Computed values

At the PBEsol ΔSCF on r²SCAN+rVV10 geometries level, a surface O atom (bonded to 2 Hf; accepting an H bond from N; 0.1 Å below the adsorbate-free surface's top heavy atom) beside reacted Zr(NMe2)4 (turned into C8H26N4Zr (with H2 from the slab, on O)) on hydroxylated monoclinic HfO2(001), with 7.6 bridging OH per nm² (coverage 0.95 per nm²) (remark: its lab check passed, but had no case like this; other products may be lower) shows an O 1s binding energy (referenced to the vacuum level of the adsorbate-free surface, calibrated to one measured line) of 534.34 eV and an oxygen 1s core-electron binding energy shift (ΔCEBE) from the same level in the substrate of -1.07 eV.

According to rev-vdW-DF2, the band of the rock of CH3 bonded to C (mixed with the C-C stretch of CH3 bonded to C; 2 modes per cell) at the reacting site after the step O-SiMe3* + SiH2(NEt2)2 → O-SiH2(NEt2)* + SiMe3(NEt2) (earlier: SiMe3(NMe2) binds at O-H and loses NMe2 as HNMe2) on (101)-oriented alpha-cristobalite SiO2 with 4.9 Q3 Si-OH surface sites per nm² (1.6 nm² surface cell) (remark: not checked against measurements; the product may have lower forms) has an out-of-plane IR intensity per cell of 83 km/mol.